W(OH)Cl4* dissociation into WCl4* and OH* on W(110) by harmonic transition-state theory on RPBE//rev-vdW-DF2 => log10(k_f/s⁻¹) at 200 °C 11.6, log10(k_f/s⁻¹) at 300 °C 11.9, log10(k_f/s⁻¹) at 400 °C 12.0, log10 of the reverse rate constant in s⁻¹ at 300 °C, per site at unit coverages 8.5
β-Si3N4(0001) slab terminated by 6.0 NH2 and 6.0 NH per square nanometer of surface, C atom (bonded to 3 H and Al; one of 2 alike) of intact adsorbed AlMe2(OiPr), θ = 0.67 nm⁻² by r2SCAN+rVV10 => smallest bonded C–H distance 1.09 Å, longest C-H bond distance 1.10 Å, bond distance R(C–Al) 1.98 Å, Δz above the uppermost heavy atom of the adsorbate-free surface 2.7 Å
HNMe2 adsorbed on bare RuAl(110), coverage 1.00 per nm², intact by vdW-DF2 => shortest bond from adsorbate N to surface Ru 2.40 Å
amorphous InGaZnO4 with 6.9 OH per nm², F atom (no bond to the surface; accepting an H bond from O) of reacted NF3 (split into FNO (with O from the slab, with no bond to the surface), F (on Ga and Zn) and F (on Ga)), coverage 0.86 per nm² by r2SCAN+rVV10 (remark: one small patch, and a learned potential made the glass; the surface is metastable, as it has a lower form; other products may be lower) => accepted H-bond length (H···acceptor, O donor) 1.63 Å, Δz above the uppermost heavy atom of the adsorbate-free surface 2.0 Å
aqueous [Ga(NH2OH)(OH)(H2O)4]²⁺, octahedral, singlet, ligand bound by 1 O on N, protonated at amine N; ligand, in any protonation state: hydroxylamine by ωB97M-V/SMD//B3LYP-D4 with no outer waters => IAO charge on Ga 1.34 e, NH2OH ligand charge (IAO) 0.28 e, mean q_IAO per H₂O ligand 0.23 e, OH ligand charge (IAO) -0.53 e, IAO charge on the most positive H 0.451 e
clean Ru(0001) surface, reaction Hf(NO3)4 → HfN4O12* (with its ring open) at a full inhibitor layer of acetic acid (bound by AcOH → C2H3O2* + ½ H2; 7.6 per nm²), cell footprint 1.57 nm² by r2SCAN+rVV10 (remark: not checked against measurements; an inhibitor lifts off the surface, over an unknown barrier; includes a rearrangement of the surface; the inhibitors move aside, over an unknown barrier) => transition-state level, with the zero of energy at the separated reactants -0.33 eV
gas-phase reaction Hf(NiPr2)(OMe)3 → HfH(OMe)3 + iPrN=CMe2 by PBE0-D3(BJ) (remark: not checked against measurements) => reaction enthalpy ΔH_r at T = 298 K 166.8 kJ/mol, entropy of reaction, ΔS_rxn (T = 298 K, P = 1 bar) 191 J/(mol K)
NH2N on Mo(321) by rev-vdW-DF2 => shortest N–Mo bond length between adsorbate and surface 2.06 Å, intramolecular N–N bond length of the adsorbed species 1.42 Å, adsorbate N–H bond length 1.03 Å
the reaction Ta(NH2)* → Ta* + NH2* on N-terminated ε-TaN(10-11) by optB88-vdW//rev-vdW-DF2 (remark: the same calculation in rev-vdW-DF2 missed its lab check) => activation energy from the adsorbed reactant 0.97 eV
the reaction NH3* + Br* → NH2* + HBr* on Si-terminated tetragonal MoSi2(112) by RPBE//rev-vdW-DF2 (remark: a lower minimum lies just before the saddle) => activation energy relative to the separately adsorbed reactants 1.24 eV
amorphous In-Ga-Zn oxide (In:Ga:Zn = 5:1:6), O atom (bonded to 2 In and 2 Zn; 3.47 Å from the defect) at an O vacancy holding two H (charge +2; as one H on metal and a hydroxyl; the missing O was bonded to 1 In, 1 Ga and 1 Zn; nearest metals Zn at 1.7 Å, Ga at 2.0 Å, In at 2.8 Å, Zn at 3.3 Å and Zn at 3.3 Å) by LAK on r2SCAN geometries (remark: such values missed their lab check; a learned potential made the glass) => ¹⁷O quadrupole coupling C_Q (eQV_zz/h) 2.38 MHz
baddeleyite (zirconium oxide), Sn dopant on a Zr site (Sn_Zr), minimum-energy configuration at every charge state by HSE (remark: the supercell may bias an open shell's anisotropy; not checked against measurements) => dE_f/dε_∥ ((001) biaxial strain, tension positive, charge state +1, E_F = E_VBM) 33 meV/%, rate of change of formation energy with axial tensile strain, stress applied along [100] only, charge +1, electron chemical potential at the valence band maximum 7 meV/%
orthorhombic tritantalum pentanitride, C interstitial (C_i), chemical potentials referenced to the elemental phases by r2SCAN with HSE06 band edges (remark: a lower state may be missing; not checked against measurements) => defect formation energy at mid-gap 0.82 eV, most stable charge state with the Fermi level at midgap 4 e
amorphous In-Ga-Zn-O (In:Ga:Zn = 2:1:2), O atom (bonded to 1 In and 3 Zn; 3.17 Å from the defect) at an O vacancy holding one H (charge -1; as H on metal; the missing O was bonded to 2 In and 2 Zn; nearest metals Zn at 2.0 Å, In at 2.1 Å, In at 2.3 Å, Zn at 2.4 Å and Ga at 2.7 Å) by HSE06 on r2SCAN geometries (remark: such values missed their lab check; a learned potential made the glass; it may ionize in a larger cell; metals trap two of the electrons, and in HSE06 such forms are almost never as stable as charge +1) => ¹⁷O quadrupole coupling C_Q (eQV_zz/h) 1.47 MHz
antipolar orthorhombic (Pbca) HfO2 with In on 3.12% of the cation sites and Nb on 3.12% of the cation sites, stress-free, one quasi-random Hf30InNbO64 cell by r²SCAN (remark: not checked against measurements) => min(a_pc, b_pc, c_pc) 5.005 Å, median of the three pseudocubic lattice parameters 5.063 Å, max(a_pc, b_pc, c_pc) 5.228 Å
TaSi2 (space group P6222), Na migration by the interstitial mechanism by optB86b-vdW on r2SCAN geometries (remark: not checked against measurements) => E_m along [001] 0.72 eV, barrier to long-range 3D migration 1.35 eV, formation energy of the highest transition state for Na migration, referenced to bulk Na 7.23 eV